Simulation summary

compound; symmetry; theory; result
NiMn3Y2Ge4; C222; PBEsol; "D_calc 7.189 g/cc; mean nearest-neighbour distance 2.498 Å; lattice parameter a 5.545 Å; b-axis lattice constant 10.39 Å; cell parameter along the c axis 5.547 Å; average distance d_avg from Mn to the 4 nearest atoms 2.365 Å"
GaV4Si; P4/mmm; r2SCAN; "D_calc 6.295 g/cc; mean nearest-neighbour distance 2.566 Å; lattice parameter a 3.124 Å; cell parameter along the c axis 8.152 Å; average distance from the Si site to its 10 nearest neighbors 2.589 Å"
Cd3ZnSSeTe2; Cm; HSE06; "D_calc 5.417 g/cc; mean nearest-neighbour distance 2.544 Å; lattice parameter a 8.713 Å; b-axis lattice constant 8.798 Å; cell parameter along the c axis 7.524 Å; β angle of the conventional unit cell 125.2 deg"
Ru3IrGeSi3; R3; r2SCAN; "D_calc 10.04 g/cc; mean nearest-neighbour distance 2.398 Å; lattice parameter a 6.697 Å; cell parameter along the c axis 8.338 Å; average distance from the Ru site to its 13 nearest neighbors 2.725 Å"
NbScCa2O6; Fm-3m; HSE06; "D_calc 4.091 g/cc; mean nearest-neighbour distance 2.137 Å; lattice parameter a 7.989 Å; average distance from the Ca site to its 12 nearest neighbors 2.825 Å"
PdHfGe; F-43m; r2SCAN; "D_calc 10.51 g/cc; mean nearest-neighbour distance 2.637 Å; lattice parameter a 6.091 Å; average distance from the Hf site to its 4 nearest neighbors 2.637 Å"
NiIr3; P-6m2; r2SCAN; "D_calc 19.60 g/cc; mean nearest-neighbour distance 2.600 Å; lattice parameter a 2.707 Å; cell parameter along the c axis 8.483 Å; average distance from the Ir site to its 12 nearest neighbors 2.682 Å"
Al2InNiAu2Ti3; Amm2; r2SCAN; "D_calc 8.691 g/cc; mean nearest-neighbour distance 2.582 Å; lattice parameter a 3.171 Å; b-axis lattice constant 12.69 Å; cell parameter along the c axis 7.264 Å; average distance from the Au site to its 11 nearest neighbors 2.841 Å"
LaSbO4; I4_1/a; r2SCAN; "D_calc 6.251 g/cc; mean nearest-neighbour distance 1.992 Å; lattice parameter a 5.426 Å; cell parameter along the c axis 11.72 Å; average distance from the Sb site to its 4 nearest neighbors 1.892 Å"
Hg2Cd4Se4TeS; Cm; r2SCAN; "D_calc 6.234 g/cc; mean nearest-neighbour distance 2.641 Å; lattice parameter a 16.13 Å; b-axis lattice constant 4.376 Å; cell parameter along the c axis 10.39 Å; β angle of the conventional unit cell 105.6 deg"
SiGe; P-6m2; r2SCAN; "D_calc 3.925 g/cc; mean nearest-neighbour distance 2.380 Å; lattice parameter a 3.906 Å; cell parameter along the c axis 6.450 Å; shortest Si nearest-neighbor distance 2.364 Å"
CoFe5Te6; R-3; r2SCAN; "D_calc 7.574 g/cc; mean nearest-neighbour distance 2.630 Å; lattice parameter a 7.344 Å; cell parameter along the c axis 15.54 Å; average distance d_avg from Co to the 8 nearest atoms 2.729 Å; average distance d_avg from Fe to the 8 nearest atoms 2.725 Å"
TaNb2Co2Mo; Cmmm; r2SCAN; "D_calc 10.81 g/cc; mean nearest-neighbour distance 2.569 Å; lattice parameter a 3.456 Å; b-axis lattice constant 4.286 Å; cell parameter along the c axis 12.04 Å; average distance from the Co site to its 8 nearest neighbors 2.645 Å"
SnCdAuCuTe4; I-4; r2SCAN; "D_calc 6.567 g/cc; mean nearest-neighbour distance 2.658 Å; lattice parameter a 6.358 Å; cell parameter along the c axis 12.54 Å; average distance from the Sn site to its 4 nearest neighbors 2.813 Å"
Y2LaO4I; P4/mmm; r2SCAN; "D_calc 5.491 g/cc; mean nearest-neighbour distance 2.418 Å; lattice parameter a 4.023 Å; cell parameter along the c axis 9.483 Å; average distance from the Y site to its 4 nearest neighbors 2.187 Å"
Cd5Pt; P-62m; r2SCAN; "D_calc 10.87 g/cc; mean nearest-neighbour distance 2.951 Å; lattice parameter a 5.281 Å; cell parameter along the c axis 4.788 Å; average distance from the Cd site to its 12 nearest neighbors 3.015 Å"